Compound  Symmetry  Case  Functional  Calculated bandgap energy [eV]
Sb4S3Te3  Cm  (010) surface, 4.1 Å film  PBEsol  1.40